- reaction Co(tmeda)Cl2* → Co(tmeda)Cl* + Cl* on Si-terminated CoSi2(111) precovered with 5.4 CH3 per nm², 1.49 nm² cell, tmeda: tetramethylethylenediamine: RPBE//rev-vdW-DF2 (remark: the surface itself rearranges; the barrier may be too low, as DFT didn't follow the whole path; any barrier to entering the layer is left out; the top lies below the separated reactants or products) energy of the transition state relative to the gas-phase reactant -0.01 eV
- splitting of Mo(C<sub>6</sub>H<sub>6</sub>)<sub>2</sub>* into co-products Mo(C<sub>6</sub>H<sub>6</sub>)* and C<sub>6</sub>H<sub>6</sub>* on the (321) face of molybdenum: rev-vdW-DF2 (remark: this method missed its lab check; close to its periodic image, so may depend on the cell's size; the barrier may be too low, as DFT didn't follow the whole path; DFT didn't follow the whole path; an earlier saddle may be higher) energy of the transition state relative to the gas-phase reactant -5.18 eV
- the reaction SiHCl3* → SiCl3* + H* on Ni/Si-terminated NiSi(111) precovered with 1.9 Me-amd per nm², 1.54 nm² cell, Me-amd: N,N'-dimethylacetamidinate: RPBE//rev-vdW-DF2 (remark: the layer rearranges into a higher form than its reference, and a lower one may exist; the search may have missed a lower arrangement of the layer; any barrier to entering the layer is left out) energy of the transition state relative to the gas-phase reactant 0.46 eV
- BH<sub>2</sub>OC(CF<sub>3</sub>)(CHC(CF<sub>3</sub>)(O))(ads) → BHOC(CF<sub>3</sub>)(CHC(CF<sub>3</sub>)(O))(ads) + H(ads) on Ir(211): RPBE//rev-vdW-DF2 (remark: the barrier may be far too high, as the path may not begin at the reactant's lowest pose) energy of the transition state relative to the gas-phase reactant -0.28 eV
- reaction Ru(dmpd)2* → Ru(dmpd)* + dmpd* on Ru(10-15) precovered with 1.2 dmpd per nm², 1.69 nm² cell, dmpd: 2,4-dimethylpentadienyl: rev-vdW-DF2 (remark: this method missed its lab check on clean surfaces' barriers; a lower path may have been missed; the saddle is mainly another motion than the bond's breaking; DFT didn't follow the whole path) energy of the transition state relative to the gas-phase reactant -2.89 eV
- reaction Sc(MeCp)3* → Sc(MeCp)2* + (MeCp)* on Al/Sc-terminated Al3Sc(111) precovered with 2.5 CH3CH(CH2)CH3 per nm², lateral cell area: 2.03 nm²: optB88-vdW//rev-vdW-DF2 (remark: the same calculation in rev-vdW-DF2 missed its lab check on clean surfaces' barriers; the barrier may be too high, as the path starts above the reactants' lowest state; any barrier to entering the layer is left out; only an estimate, as no saddle converged) energy of the transition state relative to the gas-phase reactant -0.56 eV
- reaction Rh(acac)(cod)* → Rh(cyclo[CCH2CH2CHCHCH2CH2CH])(acac)* + H* on Rh(211) precovered with 1.1 acac per nm², 1.78 nm² cell, acac: acetylacetonate, cod: 1,5-cyclooctadiene: RPBE//rev-vdW-DF2 energy of the transition state relative to the gas-phase reactant 0.65 eV